First-principles data

Measurements on GeS (amorphous) find a density of 3.31 g/cm³ (freshly precipitated powder). DFT-PBEsol predicts that rock salt germanium monosulfide has a lattice constant a of 5.336 Å, a density of 4.577 g/cm³, a mean distance to the nearest neighbour of 2.668 Å and a mean distance from S to its 6 nearest neighbours of 2.668 Å.